DFT results

orthorhombic HfO2(0 1 0) (P21212), 7.7 Å film / MACE-MPA-0 (machine-learned potential) / surface energy γ: 2.50 J m⁻²
In2AlSb2As (P3m1), (11-20) surface, 8.9 Å film / PBE+D3 (remark: doubtful: it includes the strain energy of another functional's geometry) / surface energy γ: 0.56 J m⁻²